First-principles data

compound; symmetry; functional; result
Au1 Cu1 Mn1 Rh1; I-4m2; r2SCAN; largest spin moment within a sphere 4.01 μB
H2 Mg1; Pnma; r2SCAN; mean electron effective mass 0.49 m_e
As1 Br1 F3 K1; P-1; HSE06; theoretical band gap 5.11 eV
MnIrS3; R-3; r2SCAN; "magnetisation 0.54 T; spin polarisation at Fermi level 100 %"
Cl4 Na2 O2 U1; C2/m; r2SCAN; r2SCAN gap without the coupling 2.56 eV
O4 Rh1 Sr2; I4/mmm; r2SCAN; "magnetisation 0.14 T; spin polarisation at Fermi level -91 %"
Sc3CuSi3; C2/m; r2SCAN; "interband ε2 (0.5 eV) 75; interband ε2 (0.75 eV) 49; interband ε2 (1 eV) 23; interband ε2 (1.25 eV) 18; interband ε2 (1.5 eV) 14; interband ε2 (2 eV) 18"
Bi1 Mn3 O8; P4332; r²SCAN+U; "electrons per atom (filled shells, O 2p) 4.9; band centre from the valence band top (filled shells, O 2p) -2.77 eV"
Ag1 Ga1 Sn1; Cm; r2SCAN; volume 20.5 Å³/atom
(H3O)FeMo2O8·2H2O; P1; r²SCAN+U+rVV10; "electrons per atom (filled shells, Fe 3d) 5.6; band centre from the valence band top (filled shells, Fe 3d) -5.60 eV; electrons per atom (filled shells, Mo 4d) 3.4; band centre from the valence band top (filled shells, Mo 4d) -3.55 eV; electrons per atom (filled shells, O 2p) 4.9; band centre from the valence band top (filled shells, O 2p) -2.57 eV"
Ge1 Mo1 Nb1; Pnma; r2SCAN; "mean Bader basin volume (Nb) 15.2 Å³; mean Bader basin volume (Mo) 16.3 Å³; mean Bader basin volume (Ge) 16.9 Å³"
GaAl8; I4/mmm; r2SCAN; "absorption of a small sphere in water (400 to 700 nm) 2.6 μm²/μm³; absorption of a small sphere in water (700 to 1350 nm) 1.0 μm²/μm³"